At the r2SCAN+SOC level, YPb3 (space group Pm-3m) shows a bulk elastic modulus of 54 GPa. At the r2SCAN level, CdZnAs4 (space group F222) shows a bulk elastic modulus of 49 GPa. At the SevenNet-l3i5+D3(BJ) (machine-learned potential) level, half-Heusler yttrium platinum antimonide shows a bulk elastic modulus of 108 GPa. According to MACE-MPA-0 (machine-learned potential), Al3Pt (space group Pm-3m) has a bulk elastic modulus of 140 GPa. At the Stillinger-Weber (force field) level, Zn3STe2 (space group P3m1) shows a bulk elastic modulus of 83 GPa. When PbCl2 (orthorhombic, Pnma) is measured, the bulk modulus is 28.94 GPa (single crystal, 298 K, adiabatic, Hill average from single-crystal elastic constants, Brillouin scattering). According to r2SCAN, PbCl2 (lead(II) chloride) (space group Fm-3m) has a bulk elastic modulus of 43 GPa. According to SevenNet-l3i5+D3(BJ) (machine-learned potential), Ga4TeSe2S (space group P3m1) has a bulk elastic modulus of 24 GPa. At the PBE+D3(BJ) level, MgZnO2 (space group P3m1) shows a bulk elastic modulus of 130 GPa.